Calculated properties

formula & symmetry & method & result \\
\hline
CeMg$_2$Rh$_3$ & P-3m1, trigonal & r²SCAN & R(450 nm) 53 %; R(550 nm) 57 %; R(633 nm) 57 %; R(650 nm) 58 % \\
MgNbNi$_2$ & P4/mmm, tetragonal & r²SCAN & CIE 1976 lightness 78; a* (CIELAB colour) 6; b* 5; metric chroma C*$_{ab}$ 7 \\
CoCu2Al3 & P4/mmm & r²SCAN & mean Co Bader volume 18.9 Å³; mean Cu Bader volume 17.5 Å³; mean Al Bader volume 6.8 Å³ \\
PuTiF$_7$ & P2$_1$, monoclinic & r²SCAN & total magnetic moment per atom 0.6 μB/atom \\
Ba$_2$MnPuO$_6$ & Fm-3m, cubic & r2SCAN+U & unsigned on-site spin magnetic moment (Mn, w/ SOC) 2.80 Bohr magnetons; unsigned on-site spin magnetic moment (Pu, w/ SOC) 3.24 Bohr magnetons \\
YCmSe$_3$ & Cmcm, orthorhombic & r2SCAN+rVV10 & NN Y–Se separation 2.78 Å; minimum Cm–Se interatomic distance 2.88 Å \\
BaCoRuO$_6$ & P312, trigonal & r2SCAN+U & number of 2p electrons per oxygen atom in filled states 4.8; centroid of the occupied O 2p PDOS (E$_{VBM}$ = 0) -3.22 eV \\
Zr$_2$CTe & R3m, rhombohedral & r²SCAN & (ρλ)_max (worst transport axis) 52.5 ×10⁻¹⁶ Ω m² \\
MnCr$_3$(PO$_4$)$_4$ & Pm, monoclinic & r2SCAN+U & total magnetic moment per atom 0.0 μB/atom \\
VPd9In2 & P4/mmm & r²SCAN & closest Pd–Pd contact distance 2.71 Å; NN V–Pd separation 2.71 Å; NN Pd–In separation 2.79 Å \\
TaNbRhAu & P4mm & r²SCAN & average volume per atom 17 Å3/atom \\
Y$_3$Ru$_2$Zn$_4$ & C2/m, monoclinic & r²SCAN & unscreened intraband plasma energy 3.14 eV; minimum unscreened ħω_p over polarizations 2.79 eV; lowest bulk plasmon energy 13.33 eV; −Re(ε)/Im(ε) at a wavelength of 633 nm 0.16; total solar absorptance of an opaque surface 41 %; fraction of daylight transmitted by a 10-nm-thick film 22 % \\
Cs2K3AuP2 & P63/mmc & r2SCAN+rVV10 & NN Au–P separation 2.38 Å; NN K–Au separation 3.28 Å; NN K–P separation 3.31 Å; NN Cs–P separation 3.62 Å \\
C$_{10}$H$_4$Ba$_2$O$_9$ & C2/c, monoclinic & r2SCAN+rVV10 & number of 2p electrons per oxygen atom in filled states 4.8; centroid of the occupied O 2p PDOS (E$_{VBM}$ = 0) -3.07 eV \\
Bi$_2$O$_2$Se & C2/c, monoclinic & r2SCAN+rVV10 & elastic stiffness constant C$_{11}$ 63.2 GPa; elastic stiffness constant C$_{12}$ 41.4 GPa; elastic stiffness constant C$_{13}$ 42.4 GPa; elastic stiffness constant C$_{22}$ 94.8 GPa; elastic stiffness constant C$_{23}$ 66.9 GPa; elastic stiffness constant C$_{33}$ 108 GPa \\
MgAg$_9$Zn$_2$ & P4/mmm, tetragonal & r²SCAN & elastic stiffness constant C$_{11}$ 116 GPa; elastic stiffness constant C$_{12}$ 88.8 GPa; elastic stiffness constant C$_{13}$ 88.8 GPa; elastic stiffness constant C$_{33}$ 116 GPa; elastic stiffness constant C$_{44}$ 47.0 GPa; elastic stiffness constant C$_{66}$ 47.2 GPa \\
AuSbSe & Pmn2$_1$, orthorhombic & r2SCAN+rVV10 & (ρλ)_max (worst transport axis) 51.9 ×10⁻¹⁶ Ω m² \\
Rb$_2$CuIrCl$_6$ & P-3m1, trigonal & r2SCAN+rVV10 & E$_{form}$ -1.4 eV/atom \\
Pt$_3$AuB & C2/m, monoclinic & r²SCAN & elastic stiffness constant C$_{44}$ 20.3 GPa; elastic stiffness constant C$_{55}$ 21.9 GPa; elastic stiffness constant C$_{66}$ 65.7 GPa; elastic stiffness constant C$_{15}$ 0.0 GPa; elastic stiffness constant C$_{25}$ 4.8 GPa; elastic stiffness constant C$_{35}$ -7.3 GPa \\
La$_8$CoNiPt$_2$ & P2/m, monoclinic & r²SCAN & unscreened plasma frequency 2.16 eV; v$_F$,rms 2.72 ×10⁵ m/s; figure of merit ρ$_{0λ}$ 31.7 ×10⁻¹⁶ Ω m²; lowest plasma frequency ω$_p$ 1.87 eV; ω$_p$,max 2.56 eV; ρλ along the most favorable axis 24.4 ×10⁻¹⁶ Ω m² \\
AuSnIrSe3 & Cmcm & r²SCAN & E$_{form}$ -0.3 eV/atom \\
CaSc$_3$Se$_4$ & Cmmm, orthorhombic & r²SCAN & CIE 1976 lightness 43; a* (CIELAB colour) 42; b* 6; metric chroma C*$_{ab}$ 42 \\
Ba2SrCaPt & P4/mmm & r²SCAN & mean net atomic charge of Ba from Bader analysis 0.89 e; mean net atomic charge of Sr from Bader analysis -0.33 e; mean net atomic charge of Ca from Bader analysis 0.72 e; mean net atomic charge of Pt from Bader analysis -2.16 e \\
TiMnGe & P-62m, hexagonal & r²SCAN & logarithmic derivative of the magnetic moment with respect to volume 1.17; B 114 GPa \\